Calculated properties

The (100) facet of Ti-Ni-Ga compound Ti2Ni2Ga [P4/mbm] (10.0 Å thin film) was studied in SOGGA, where its work function equals 3.7 eV.

Within optB88-vdW, the (100) surface of WGeAs [C2/m] (12.0 Å film) is found to have a work function of 5.0 eV.

A (001) thin film of Ba-Y-Ru compound BaY3Ru (≈13-Å-thick layer, indices in the ordered crystal's lattice basis) was studied in HSE06 hybrid DFT, where its work function equals 2.8 eV.

Within DFT (PBEsol), the (11-20) surface of SrCuP [P-6m2] (14.1 Å film) is found to have a work function of 3.1 eV.